Calculated properties

formula	space group	case	method	remark	⁶⁹Ga principal hyperfine coupling constant (smallest in magnitude) [MHz]	⁶⁹Ga principal hyperfine coupling constant (second largest in magnitude) [MHz]	principal value of A(⁶⁹Ga) with the greatest magnitude [MHz]
wurtzite GaN	P63mc	Mg on Ga's site next to Mn on Ga's site, charge +1, spin 1, about Cs symmetry, nucleus: Ga with 4 N at 1.89 to 2.06 Å, 3.24 Å from the atom with the most spin, mean of 2 alike	HSE06	the isotropic part lacks core polarization	23.2	23.5	28.3
β-gallium(III) oxide	-	Ti on the Ga site complexed with the H interstitial, charge +1, spin 1/2, on the Ga site with 6 O at a mean 2.00 Å, about C1 symmetry, nucleus: Ga with 4 O at 1.83 to 1.87 Å, 3.42 Å from the atom with the most spin	HSE06	the isotropic part lacks core polarization	20.1	20.4	23.1
GaP (gallium(III) phosphide)	-	Cd on the Ga site complexed with a P monovacancy, charge +1, spin 1/2, about Cs symmetry, nucleus: Ga with 4 P at 2.36 to 2.39 Å, 3.68 Å from the atom with the most spin, mean of 2 alike, the higher in isotropic coupling's size of 2 such	HSE06	this charge is never the stable one; the isotropic part lacks core polarization	24.9	25.5	30.8
InGaZnO4 (IGZO)	P2/m	Rh on the Ga site, Ga and Zn ordered in rows, charge -1, spin 1/2, about Cs symmetry, nucleus: Ga with 5 O at 1.87 to 2.15 Å, 5.51 Å from the atom with the most spin	HSE06	rough, as it's sensitive to the k-mesh; the isotropic part lacks core polarization	5.37	5.37	6.74